Computed values

HSE06 hybrid DFT run on C9H10EuNO12 (space group #2) finished: calculated direct band gap = 2.94 eV
r²SCAN+U run on V2O3F3 (space group #1) finished: largest sphere-integrated spin magnetisation = 0.79 μB